Calculated properties

[GGA-PBEsol] RbC (P-62m): average ε_∞ = 2.844, n_∞ (orientational average) = 1.687, double refraction (n_e − n_o) = 0.091
[r²SCAN] MoGeO2 (R-3m), -2% uniaxial strain along [11-20]: ⟨v_F⟩ = 6.471 10⁵ m/s, strain energy per atom = 2.633 meV per atom, uniaxial stress (+ tensile, − compressive) = -4.286 GPa